formula	space group	method	bulk modulus [GPa]
monoclinic Mg$_{4}$ZnCdO$_{6}$	#12	SevenNet-l3i5 (machine-learned potential)	153
rhombohedral PbCd$_{5}$S$_{6}$	#146	DFT (PBEsol)	51